When ordered TiCl1.5Br1.5 (space group Amm2, #38) is calculated with rev-vdW-DF2, the onset of strong absorption (10 per μm) is 0.836 eV, the reflectance at 589 nm is 16.38 %, the refractive index at 589 nm is 2.336, the extinction coefficient at 589 nm is 0.214, the refractive index at 193 nm is 1.627 and the extinction coefficient at 193 nm is 1.143. When Sr2ZrPbO6 (space group P21/c) is calculated with DFT-r2SCAN, the onset of strong absorption (10 per μm) is 3.455 eV, the reflectance at 589 nm is 14.62 %, the refractive index at 589 nm is 2.238, the extinction coefficient at 589 nm is 0.000, the refractive index at 193 nm is 2.483 and the extinction coefficient at 193 nm is 1.162. We ran r2SCAN+D3(BJ) on ordered In0.5Al0.5Cl3 (space group C2, #5) (+1.5% uniaxial deformation along [100], cell otherwise fixed) and found that its onset of strong absorption (10 per μm) is 4.723 eV, its reflectance at 589 nm is 9.292 %, its refractive index at 589 nm is 1.877, its extinction coefficient at 589 nm is 0.000, its refractive index at 193 nm is 2.089 and its extinction coefficient at 193 nm is 0.238. We ran DFT-r2SCAN on HgCuAgSiSe4 (space group I-4, #82) and found that its onset of strong absorption (10 per μm) is 1.478 eV, its reflectance at 589 nm is 26.97 %, its refractive index at 589 nm is 2.842, its extinction coefficient at 589 nm is 0.897, its refractive index at 193 nm is 2.065 and its extinction coefficient at 193 nm is 1.594. We ran rev-vdW-DF2 on cyclohexasulfur (S) and found that its onset of strong absorption (10 per μm) is 2.640 eV, its reflectance at 589 nm is 27.89 %, its refractive index at 589 nm is 3.237, its extinction coefficient at 589 nm is 0.061, its refractive index at 193 nm is 1.756 and its extinction coefficient at 193 nm is 0.560. When S (α, orthorhombic, Fddd) is measured, the refractive index is 2.0377 (at 589 nm, orthorhombic). When Ag2CaS2 (space group P-3m1, #164) (pressurized to 10 GPa) is calculated with DFT-PBEsol, the onset of strong absorption (10 per μm) is 2.889 eV, the reflectance at 589 nm is 26.60 %, the refractive index at 589 nm is 3.102, the extinction coefficient at 589 nm is 0.278, the refractive index at 193 nm is 2.042 and the extinction coefficient at 193 nm is 1.649. We ran DFT-PBEsol on CaHF (space group F-43m, #216) and found that its onset of strong absorption (10 per μm) is 4.933 eV, its reflectance at 589 nm is 7.916 %, its refractive index at 589 nm is 1.783, its extinction coefficient at 589 nm is 0.000, its refractive index at 193 nm is 2.139 and its extinction coefficient at 193 nm is 0.455. When TaLuSe4 (space group P2/c, #13) is calculated with PBE0, the onset of strong absorption (10 per μm) is 2.407 eV, the reflectance at 589 nm is 33.36 %, the refractive index at 589 nm is 3.734, the extinction coefficient at 589 nm is 0.045, the refractive index at 193 nm is 2.434 and the extinction coefficient at 193 nm is 2.035. When SnIn2F4 (space group I4/mmm, #139) (with the lattice vectors of In2PbF4) is calculated with r2SCAN+rVV10, the onset of strong absorption (10 per μm) is 2.252 eV, the reflectance at 589 nm is 30.11 %, the refractive index at 589 nm is 3.428, the extinction coefficient at 589 nm is 0.113, the refractive index at 193 nm is 1.403 and the extinction coefficient at 193 nm is 0.915. When WTeO6 (space group R-3, #148) is calculated with evGW0@r2SCAN, the onset of strong absorption (10 per μm) is 4.523 eV, the reflectance at 589 nm is 14.82 %, the refractive index at 589 nm is 2.252, the extinction coefficient at 589 nm is 0.000, the refractive index at 193 nm is 1.554 and the extinction coefficient at 193 nm is 1.622. When In2CuNaSe4 (space group Aem2, #39) is calculated with DFT-HSE06, the onset of strong absorption (10 per μm) is 2.086 eV, the reflectance at 589 nm is 25.65 %, the refractive index at 589 nm is 2.964, the extinction coefficient at 589 nm is 0.484, the refractive index at 193 nm is 2.059 and the extinction coefficient at 193 nm is 1.465. When Al4Si3GeO14 (space group R-3m) is calculated with DFT-HSE06, the onset of strong absorption (10 per μm) is 6.444 eV, the reflectance at 589 nm is 7.800 %, the refractive index at 589 nm is 1.775, the extinction coefficient at 589 nm is 0.000, the refractive index at 193 nm is 2.030 and the extinction coefficient at 193 nm is 0.142. When ZnBa3Se4 (space group R-3c, #167) (+1.6% [0001] uniaxial strain) is calculated with GW (G₀W₀@HSE06), the onset of strong absorption (10 per μm) is 3.892 eV, the reflectance at 589 nm is 15.26 %, the refractive index at 589 nm is 2.282, the extinction coefficient at 589 nm is 0.000, the refractive index at 193 nm is 2.788 and the extinction coefficient at 193 nm is 1.547. When NiKO6I (space group P312, #149) (+2.4% [0001] uniaxial strain) is calculated with DFT-HSE06, the onset of strong absorption (10 per μm) is 3.304 eV, the refractive index at 589 nm is 2.119 and the extinction coefficient at 193 nm is 1.107. We ran PBEsol0 on Cd3BeTeS3 (space group Amm2, #38) and found that its onset of strong absorption (10 per μm) is 3.998 eV, its reflectance at 589 nm is 17.20 %, its refractive index at 589 nm is 2.417, its extinction coefficient at 589 nm is 0.000, its refractive index at 193 nm is 2.671 and its extinction coefficient at 193 nm is 1.350. We ran DFT-PBEsol on Pb3HgSe2Te2 (space group Amm2) and found that its onset of strong absorption (10 per μm) is 1.111 eV, its reflectance at 589 nm is 59.15 %, its refractive index at 589 nm is 4.915, its extinction coefficient at 589 nm is 3.625, its refractive index at 193 nm is 1.254 and its extinction coefficient at 193 nm is 1.757.